Relaxed structures from a DFT study of Mg on Si's site at the C core of the 90° Shockley partial in SiC (F-43m)

They can include metastable forms and reference structures, such as a clean host or a free molecule. Learned potentials proposed many of the starting structures, and made any amorphous part.

The defect in the dipole's cell (C288MgSi287, charge -1, net moment 1 μB), relaxed in r2SCAN:
576
Lattice="15.0888 -15.1411 0.0158 16.9147 15.1411 -0.0209 0 0 12.3218" pbc="T T T"
C 8.447 -7.862 0.011
Si 15.609 -7.253 0.005
C 15.643 -5.363 0.006
C 20.923 -5.393 0.008
Si 22.696 -4.796 0.025
Si 6.599 -4.69 0.009
Si 17.431 -4.736 0.005
C 22.743 -2.925 0.024
C 27.83 -2.907 0.013
C 6.522 -2.799 0.004
C 17.533 -2.849 0.002
Si 2.871 -2.195 0.01
Si 14.033 -2.196 0.004
Si 19.336 -2.226 0
C 2.613 -0.308 0.031
C 14.293 -0.313 0.005
Si 0.808 0.323 0.003
Si 6.049 0.361 0.016
C 16.283 2.21 0.001
C 27.279 2.183 -0.005
Si 18.092 2.836 -0.001
Si 12.827 2.898 0.002
C 18.159 4.731 0.002
C 23.556 4.711 0.009
C 12.869 4.764 0.007
Si 19.959 5.349 0.006
Si 14.632 5.377 0.005
Si 25.359 5.351 0
C 9.339 7.239 0
C 14.637 7.255 0.008
C 19.969 7.252 0.001
Si 11.101 7.856 0.024
Si 16.401 7.887 0.001
Si 21.758 7.891 0.004
C 16.362 9.775 -0.004
C 21.729 9.795 -0.006
Si 12.818 10.361 0.009
Si 18.126 10.408 -0.008
C 18.028 12.299 -0.016
Si 14.458 12.912 -0.016
Si 10.914 0.501 0.139
Si 23.588 2.773 0.077
C 11.073 9.721 0.055
Si 24.502 -2.332 0.17
C 25.191 -0.558 0.425
Si 8.814 0.505 1.166
C 26.543 -0.492 1.285
C 9.409 -2.727 1.448
C 13.054 -12.929 1.541
Si 14.814 -12.293 1.547
C 14.74 -10.405 1.546
C 20.031 -10.371 1.53
Si 11.146 -9.774 1.547
Si 16.506 -9.773 1.546
C 11.143 -7.863 1.544
C 16.489 -7.889 1.545
C 21.775 -7.889 1.54
Si 18.258 -7.257 1.545
Si 12.936 -7.242 1.546
C 18.283 -5.382 1.546
C 7.549 -5.288 1.545
C 12.969 -5.344 1.547
Si 20.057 -4.769 1.549
Si 9.367 -4.654 1.506
Si 14.773 -4.726 1.547
C 20.128 -2.904 1.543
C 14.876 -2.835 1.549
Si 16.696 -2.205 1.542
Si 11.338 -2.148 1.527
C 22.109 -0.484 1.497
C 16.934 -0.321 1.529
Si 18.772 0.3 1.503
Si 30.166 0.318 1.509
C 3.261 2.228 1.532
C 13.65 2.22 1.542
C 18.973 2.194 1.531
C 8.45 2.318 1.466
Si 15.431 2.848 1.542
Si 20.822 2.788 1.534
Si 26.275 2.794 1.54
Si 4.983 2.902 1.516
Si 10.202 2.946 1.526
C 15.498 4.736 1.544
C 20.857 4.705 1.542
C 26.282 4.725 1.531
C 10.221 4.793 1.54
Si 6.697 5.399 1.508
Si 11.991 5.38 1.546
Si 17.281 5.365 1.542
C 17.292 7.258 1.541
C 22.67 7.262 1.545
Si 13.747 7.873 1.548
Si 19.074 7.888 1.539
C 13.71 9.751 1.549
C 19.04 9.787 1.535
Si 15.458 10.396 1.536
Si 20.819 10.432 1.533
C 15.365 12.283 1.522
Si 17.103 12.931 1.522
C 16.882 14.823 1.517
Si 23.545 -7.296 1.554
Si 7.546 -7.222 1.555
C 23.534 -5.452 1.566
Si 25.274 -4.824 1.636
C 3.822 -2.811 1.553
Si 21.902 -2.296 1.562
Si 26.934 -2.332 1.565
Si 5.607 -2.143 1.567
C 5.334 -0.256 1.612
C 11.756 -0.297 1.59
Si 3.479 0.343 1.562
Si 13.501 0.329 1.56
C 24.486 2.284 1.616
Si 22.665 5.334 1.56
C 11.989 7.241 1.557
C 25.226 -2.974 1.739
Mg 24.05 0.247 2.042
C 9.092 -0.275 2.893
Si 8.6 -2.101 3.021
C 29.264 -0.333 3.005
Si 21.373 0.227 3.014
Si 27.386 0.282 2.969
Si 7.579 2.945 3.015
C 7.581 4.798 3.043
C 15.715 -12.926 3.086
Si 17.464 -12.287 3.091
C 12.056 -10.413 3.084
C 17.395 -10.405 3.086
Si 13.836 -9.779 3.086
Si 19.149 -9.765 3.081
C 8.446 -7.867 3.094
C 13.825 -7.884 3.085
C 19.128 -7.896 3.084
Si 15.607 -7.257 3.085
Si 20.892 -7.282 3.083
Si 10.24 -7.22 3.081
C 15.642 -5.368 3.085
C 20.894 -5.432 3.091
C 10.257 -5.293 3.07
Si 22.659 -4.854 3.103
Si 12.081 -4.699 3.086
Si 17.428 -4.74 3.085
Si 6.651 -4.633 3.092
C 22.642 -3.041 3.111
C 17.525 -2.854 3.083
C 27.841 -2.903 3.1
C 12.163 -2.802 3.097
C 6.644 -2.665 3.09
Si 2.863 -2.198 3.087
Si 14.023 -2.19 3.092
Si 19.321 -2.234 3.079
C 2.621 -0.307 3.085
C 14.295 -0.308 3.113
C 19.542 -0.347 3.064
Si 0.819 0.323 3.067
Si 10.865 0.347 3.092
Si 16.107 0.321 3.087
C 21.697 2.139 3.084
C 11.016 2.237 3.061
C 16.29 2.21 3.079
C 27.248 2.177 3.054
C 5.823 2.35 3.067
Si 18.099 2.834 3.073
Si 23.582 2.773 3.142
Si 29.033 2.826 3.055
Si 12.793 2.854 3.077
C 12.848 4.734 3.084
C 18.165 4.732 3.078
C 23.553 4.708 3.129
Si 25.361 5.345 3.077
Si 9.344 5.397 3.075
Si 14.621 5.362 3.083
Si 19.966 5.351 3.079
C 9.338 7.247 3.085
C 14.629 7.244 3.086
C 19.98 7.262 3.078
Si 11.106 7.845 3.101
Si 16.397 7.881 3.081
Si 21.773 7.907 3.082
C 11.087 9.694 3.127
C 16.358 9.77 3.076
C 21.761 9.833 3.073
Si 12.82 10.358 3.094
Si 18.122 10.405 3.072
C 18.022 12.296 3.062
Si 14.455 12.918 3.052
Si 6.013 0.5 3.214
Si 24.303 -2.34 3.348
C 23.756 -0.667 4.068
Si 8.106 0.51 4.251
C 22.228 -0.527 4.481
C 26.707 -0.39 4.543
C 8.439 2.319 4.55
C 13.04 -12.936 4.617
Si 14.808 -12.3 4.625
C 14.736 -10.409 4.627
C 20.03 -10.368 4.631
Si 11.149 -9.778 4.624
Si 16.503 -9.776 4.627
C 11.14 -7.868 4.62
C 16.486 -7.891 4.626
C 21.777 -7.888 4.624
Si 18.256 -7.26 4.624
Si 23.546 -7.289 4.642
Si 7.543 -7.226 4.634
Si 12.935 -7.247 4.623
C 12.969 -5.35 4.622
C 18.278 -5.387 4.627
C 7.548 -5.294 4.631
Si 20.051 -4.779 4.628
Si 9.363 -4.659 4.622
Si 14.773 -4.73 4.625
C 20.107 -2.916 4.632
C 3.804 -2.83 4.621
C 14.88 -2.842 4.626
C 9.4 -2.731 4.619
Si 21.871 -2.344 4.636
Si 26.95 -2.283 4.632
Si 16.695 -2.207 4.623
Si 5.572 -2.144 4.627
C 16.933 -0.322 4.624
Si 3.417 0.335 4.644
Si 13.437 0.34 4.649
Si 18.743 0.306 4.604
Si 30.147 0.312 4.565
C 3.254 2.228 4.62
C 13.639 2.221 4.622
C 18.96 2.198 4.615
Si 15.429 2.844 4.618
Si 20.8 2.801 4.609
Si 26.335 2.806 4.63
Si 4.979 2.907 4.619
Si 10.196 2.9 4.599
C 15.496 4.733 4.622
C 20.847 4.713 4.623
C 26.282 4.716 4.615
C 10.217 4.764 4.61
Si 22.652 5.346 4.643
Si 6.699 5.396 4.595
Si 11.985 5.369 4.627
Si 17.28 5.361 4.618
C 11.987 7.233 4.639
C 17.29 7.254 4.619
C 22.664 7.268 4.63
Si 13.746 7.867 4.628
Si 19.072 7.883 4.618
C 13.713 9.741 4.628
C 19.036 9.779 4.612
Si 15.458 10.396 4.614
Si 20.813 10.423 4.612
C 15.365 12.287 4.598
Si 17.105 12.931 4.599
C 16.885 14.824 4.579
C 23.544 -5.441 4.651
Si 25.305 -4.844 4.691
Si 11.294 -2.152 4.652
C 5.161 -0.282 4.681
C 11.574 -0.268 4.695
C 24.565 2.142 4.737
C 25.296 -3.014 4.751
Si 24.961 0.243 5.023
C 7.823 -0.283 5.961
C 10.27 -5.324 6.149
Si 8.317 -2.136 6.093
C 19.606 -0.344 6.12
C 29.36 -0.339 6.119
Si 21.475 0.238 6.066
Si 27.561 0.259 6.076
C 21.688 2.146 6.142
C 5.874 2.255 6.144
Si 29.042 2.829 6.149
Si 7.589 2.932 6.103
C 7.58 4.785 6.129
C 18.028 12.298 6.143
Si 14.467 12.907 6.142
C 15.71 -12.927 6.167
Si 17.459 -12.286 6.17
C 12.055 -10.413 6.167
C 17.396 -10.399 6.167
Si 13.836 -9.778 6.168
Si 19.149 -9.745 6.163
C 8.442 -7.877 6.174
C 13.822 -7.883 6.166
C 19.137 -7.874 6.165
Si 15.607 -7.255 6.167
Si 20.907 -7.258 6.164
Si 10.24 -7.238 6.161
C 15.64 -5.366 6.168
C 20.927 -5.389 6.17
Si 22.703 -4.788 6.187
Si 6.598 -4.691 6.17
Si 12.088 -4.714 6.162
Si 17.428 -4.738 6.166
C 17.526 -2.85 6.168
C 22.753 -2.911 6.193
C 27.845 -2.918 6.171
C 6.521 -2.8 6.165
C 12.191 -2.822 6.162
Si 2.871 -2.195 6.169
Si 14.031 -2.197 6.165
Si 19.324 -2.228 6.16
C 2.614 -0.308 6.19
C 14.291 -0.314 6.166
Si 0.809 0.322 6.16
Si 16.093 0.32 6.155
Si 6.048 0.361 6.177
C 16.283 2.21 6.16
C 27.27 2.157 6.159
C 11.073 2.345 6.155
Si 18.09 2.837 6.154
Si 23.542 2.752 6.215
Si 12.827 2.897 6.162
C 18.158 4.73 6.161
C 23.549 4.685 6.184
C 12.869 4.763 6.167
Si 19.957 5.347 6.162
Si 25.35 5.331 6.158
Si 9.346 5.383 6.15
Si 14.632 5.376 6.164
C 9.341 7.234 6.162
C 14.637 7.254 6.167
C 19.968 7.251 6.161
Si 11.105 7.845 6.186
Si 16.401 7.886 6.16
Si 21.756 7.891 6.165
C 11.084 9.701 6.216
C 16.361 9.774 6.156
C 21.728 9.794 6.156
Si 12.824 10.354 6.169
Si 18.125 10.408 6.152
Si 24.521 -2.296 6.306
Si 10.914 0.5 6.299
C 25.106 -0.484 6.825
Si 8.814 0.504 7.326
C 26.618 -0.489 7.498
C 9.407 -2.729 7.609
C 8.45 2.317 7.627
C 13.057 -12.933 7.701
Si 14.816 -12.294 7.707
C 14.74 -10.405 7.707
C 20.032 -10.37 7.691
Si 11.131 -9.802 7.708
Si 16.507 -9.771 7.707
C 11.13 -7.883 7.705
C 16.491 -7.885 7.706
C 21.777 -7.887 7.701
Si 12.929 -7.252 7.707
Si 18.262 -7.252 7.705
Si 23.548 -7.296 7.714
Si 7.544 -7.228 7.716
C 23.543 -5.451 7.724
C 12.964 -5.351 7.708
C 18.291 -5.372 7.706
C 7.548 -5.292 7.706
Si 20.068 -4.756 7.708
Si 9.365 -4.658 7.667
Si 14.77 -4.729 7.708
C 20.146 -2.874 7.705
C 3.821 -2.811 7.714
C 14.873 -2.837 7.712
Si 21.925 -2.278 7.718
Si 26.963 -2.331 7.72
Si 16.691 -2.206 7.705
Si 5.606 -2.142 7.727
Si 11.336 -2.15 7.688
C 22.169 -0.387 7.66
C 16.927 -0.32 7.695
Si 3.478 0.343 7.723
Si 13.5 0.328 7.721
Si 18.752 0.307 7.669
Si 30.177 0.313 7.664
C 3.261 2.228 7.692
C 13.65 2.22 7.704
C 18.962 2.197 7.693
Si 26.267 2.728 7.705
Si 15.431 2.848 7.703
Si 20.801 2.799 7.696
Si 4.983 2.903 7.677
Si 10.202 2.945 7.687
C 15.498 4.736 7.705
C 20.849 4.708 7.703
C 26.245 4.671 7.694
C 10.222 4.791 7.701
Si 22.656 5.33 7.723
Si 6.699 5.4 7.669
Si 11.992 5.378 7.708
Si 17.28 5.365 7.702
C 11.991 7.237 7.721
C 17.291 7.258 7.702
C 22.667 7.257 7.706
Si 13.748 7.872 7.71
Si 19.072 7.888 7.7
C 13.714 9.748 7.712
C 19.039 9.787 7.695
Si 15.461 10.394 7.697
Si 20.818 10.433 7.694
C 15.37 12.28 7.683
Si 17.107 12.93 7.682
C 16.889 14.822 7.674
Si 25.29 -4.832 7.785
C 5.334 -0.256 7.773
C 11.755 -0.299 7.751
C 24.382 2.115 7.812
C 25.259 -2.989 7.867
Si 23.917 0.233 8.04
C 9.091 -0.275 9.054
Si 27.428 0.272 9.105
C 15.717 -12.926 9.246
C 12.055 -10.416 9.245
C 17.397 -10.403 9.246
Si 13.836 -9.779 9.245
Si 19.151 -9.761 9.242
C 13.825 -7.884 9.245
C 19.132 -7.891 9.244
Si 15.609 -7.255 9.246
Si 20.897 -7.276 9.243
Si 10.236 -7.226 9.242
C 15.645 -5.366 9.246
C 20.903 -5.421 9.248
C 10.255 -5.298 9.23
Si 12.079 -4.701 9.247
Si 17.432 -4.736 9.246
C 17.532 -2.85 9.244
Si 2.863 -2.197 9.248
Si 19.326 -2.226 9.243
Si 8.599 -2.101 9.181
C 2.621 -0.306 9.247
C 19.545 -0.338 9.223
C 29.295 -0.334 9.167
Si 0.82 0.323 9.229
Si 21.347 0.262 9.194
C 11.017 2.237 9.222
C 16.288 2.211 9.242
C 27.254 2.172 9.214
C 5.823 2.35 9.228
Si 18.095 2.838 9.239
Si 29.037 2.825 9.214
Si 7.579 2.946 9.175
Si 12.793 2.854 9.239
C 12.849 4.734 9.248
C 18.163 4.734 9.241
C 7.581 4.798 9.204
Si 25.353 5.334 9.242
Si 9.345 5.397 9.236
Si 14.622 5.362 9.245
Si 19.963 5.353 9.245
C 9.34 7.247 9.245
C 14.629 7.244 9.249
C 19.978 7.263 9.24
Si 16.397 7.881 9.243
Si 21.771 7.91 9.242
C 16.358 9.77 9.239
C 21.76 9.835 9.233
Si 18.122 10.405 9.234
C 18.022 12.296 9.225
Si 14.463 12.917 9.216
Si 17.465 -12.286 9.251
C 8.442 -7.876 9.253
Si 22.67 -4.849 9.256
Si 6.65 -4.633 9.251
C 22.674 -3.025 9.254
C 27.85 -2.906 9.266
C 12.161 -2.803 9.258
C 6.643 -2.665 9.251
Si 14.021 -2.19 9.254
C 14.291 -0.307 9.275
Si 10.864 0.347 9.253
Si 16.101 0.323 9.251
C 21.665 2.154 9.26
Si 23.537 2.766 9.34
C 23.547 4.692 9.282
Si 11.107 7.847 9.264
C 11.09 9.697 9.29
Si 12.825 10.358 9.257
Si 24.355 -2.35 9.421
Si 6.013 0.5 9.376
C 23.843 -0.516 9.886
Si 8.105 0.51 10.411
C 22.31 -0.51 10.577
C 26.76 -0.369 10.678
Si 30.153 0.313 10.729
C 8.439 2.319 10.711
C 16.888 14.825 10.745
C 13.044 -12.933 10.777
Si 14.811 -12.298 10.785
C 14.738 -10.407 10.786
C 20.03 -10.366 10.791
Si 11.154 -9.772 10.786
Si 16.506 -9.774 10.787
C 11.143 -7.864 10.781
C 16.489 -7.888 10.786
C 21.778 -7.886 10.783
Si 18.26 -7.256 10.785
Si 23.547 -7.288 10.8
Si 7.543 -7.223 10.793
Si 12.937 -7.244 10.784
C 18.286 -5.379 10.786
C 23.543 -5.438 10.808
C 7.548 -5.292 10.79
C 12.971 -5.348 10.782
Si 20.06 -4.77 10.787
Si 25.297 -4.828 10.844
Si 9.363 -4.658 10.782
Si 14.775 -4.728 10.785
C 20.132 -2.899 10.785
C 3.804 -2.83 10.783
C 14.882 -2.84 10.786
C 9.4 -2.73 10.779
Si 21.906 -2.336 10.779
Si 26.951 -2.267 10.789
Si 11.293 -2.151 10.812
Si 16.697 -2.205 10.785
Si 5.572 -2.143 10.788
C 5.16 -0.282 10.842
C 16.934 -0.32 10.783
Si 3.416 0.335 10.806
Si 13.436 0.34 10.811
Si 18.744 0.31 10.771
C 3.254 2.228 10.781
C 13.638 2.221 10.784
C 18.957 2.202 10.782
Si 15.428 2.845 10.782
Si 20.795 2.807 10.796
Si 26.348 2.822 10.786
Si 4.979 2.908 10.78
Si 10.196 2.901 10.76
C 15.496 4.734 10.785
C 20.847 4.716 10.789
C 26.286 4.726 10.775
C 10.217 4.765 10.772
Si 6.7 5.397 10.755
Si 11.985 5.371 10.79
Si 17.28 5.362 10.783
Si 22.652 5.352 10.805
C 11.986 7.237 10.803
C 17.291 7.254 10.782
C 22.664 7.272 10.784
Si 13.746 7.868 10.791
Si 19.072 7.884 10.781
C 13.712 9.743 10.793
C 19.036 9.78 10.774
Si 15.458 10.397 10.779
Si 20.813 10.423 10.773
C 15.364 12.288 10.766
Si 17.105 12.932 10.763
C 25.272 -2.981 10.895
C 11.573 -0.268 10.856
C 24.571 2.161 10.878
Si 25.005 0.29 11.055
C 7.824 -0.282 12.122
Si 27.561 0.293 12.226
C 15.71 -12.926 12.329
Si 17.458 -12.286 12.332
C 12.063 -10.402 12.327
C 17.395 -10.399 12.328
Si 13.841 -9.773 12.328
Si 19.148 -9.746 12.324
C 13.826 -7.877 12.327
C 19.136 -7.875 12.325
Si 20.905 -7.26 12.324
Si 10.245 -7.228 12.323
C 10.273 -5.318 12.309
Si 12.091 -4.709 12.323
C 12.193 -2.819 12.322
Si 8.318 -2.135 12.253
C 19.625 -0.344 12.263
C 29.352 -0.333 12.287
Si 21.543 0.229 12.252
Si 16.096 0.321 12.317
C 21.72 2.145 12.309
C 5.874 2.255 12.305
C 11.073 2.345 12.316
Si 29.048 2.842 12.308
Si 7.589 2.933 12.263
C 7.58 4.787 12.29
Si 9.345 5.386 12.311
